Within PET-OMat-S (machine-learned potential), VIr₂Zn (space group P4/mmm) (+2% biaxial strain in the (001) plane) is found to have an E_strain of 7.543 meV/atom and a half-trace of the in-plane stress tensor (compression negative) of 4.115 GPa.
CoNi₇ (space group Cmmm) was studied in MACE-MPA-0 (machine-learned potential), where its cell volume per atom equals 11 Å3/atom.
SnGeSi (space group P-3m1) (+3% biaxial strain in the (0001) plane) was studied in DFT (r2SCAN), where its cell volume per atom equals 27 Å3/atom.
Within DFT (r2SCAN), Cu₂Te₂S (space group C2/m) (-1.5% biaxial strain in the (001) plane) is found to have a computed band-gap energy of 0.0 eV.
Ba₂Bi₃ (space group Immm) (+2% biaxial strain in the (001) plane) was studied in MACE-MPA-0 (machine-learned potential) (remark: without LO-TO splitting), where its top zone-centre optical mode equals 91 cm-1.
Sn₂HfSiO₈ (space group Imm2) was studied in DFT (PBEsol), where its density ρ equals 7.113 g/cm^3, its mean nearest-neighbour distance equals 1.903 Å, its unit cell dimension a equals 6.571 Å, its b equals 6.589 Å, its unit cell dimension c equals 6.168 Å and its average distance from the Hf site to its 6 nearest neighbors equals 2.065 Å.
ordered Sn₃.₅Ge₃Si₀.₅Pb (space group Pm) was studied in hybrid DFT (HSE06), where its density of states N(E) averaged over approximately E_F ± 0.4 eV equals 0.051 states/eV per atom and its mixing enthalpy with respect to Pm Sn₇Ge₆Si₃ and Pm Sn₇Ge₆Pb₃ equals 10.85 meV/atom.
Ta₈Cd (space group I4/mmm) was studied in DFT (PBEsol), where its lowest optical phonon frequency at Γ (imaginary shown as negative) equals 75.76 cm-1.
PdCuZnAl (space group P4mm) was studied in PET-OMat-S (machine-learned potential), where its ΔH_f equals -0.4 eV per atom.
Within r²SCAN+D3(BJ)+SOC, TaRh2B4 (space group Immm) (-1.5% uniaxial strain along [001]) is found to have a cell volume per atom of 9 Å3/atom.
AuAg₃ (space group I4/mmm) (-3% biaxial strain in the (001) plane) was studied in vdW-DF3-opt2, where its computed band-gap energy equals 0.0 eV.
Within DFT (PBEsol), beryllium monoxide (space group P4₂/mnm) is found to have a lowest optical phonon frequency at Γ (imaginary shown as negative) of 180.9 cm-1, a mean phonon thermal conductivity κ_ph at a temperature of 300 K of 214.2 W m⁻¹ K⁻¹, a 300 K lattice thermal conductivity (LTC) transverse to the c axis of 167.0 W m⁻¹ K⁻¹, a c-axis phonon thermal conductivity κ_ph at room temperature of 308.5 W m⁻¹ K⁻¹ and a mean phonon thermal conductivity κ_ph at room temperature, excluding phonon-isotope scattering of 216.3 W m⁻¹ K⁻¹. Measurements on BeO (P63mc) find a thermal conductivity of 2.2 W/(cm K), or 220 W/(m K) (ceramic, 99.5% BeO) and a thermal conductivity of 2.1 W/(cm K) (density 2.8 g/cm3). Measurements on BeO (bromellite, P63mc) find a thermal conductivity of 370 W/(m K) (in the basal plane).
Within DFT (r2SCAN), LiBC₄As₄ (space group P4̄3m) is found to have a directionally averaged hole effective mass (harmonic mean) of 2.291 m₀.
ordered In₀.₆Ga₀.₂Al₀.₂As (space group R3m) was studied in DFT (PBEsol), where its polycrystalline shear modulus in the Voigt-Reuss-Hill approximation equals 30.33 GPa, its VRH Young's modulus equals 77.92 GPa, its elastic tensor component C11 equals 104.9 GPa, its elastic tensor component C12 equals 39.82 GPa, its elastic tensor component C13 equals 33.83 GPa and its elastic tensor component C33 equals 117.8 GPa.
Within DFT (PBEsol), ordered Sc₃Al₀.₅Ga₀.₅Si₂ (space group C2/m) (+1.6% biaxial strain in the (001) plane) is found to have a cell volume per atom of 19 Å3/atom.
Rh₃As₂ (space group P3̄m1) was studied in DFT (LDA), where its ΔH_f equals -0.3 eV per atom.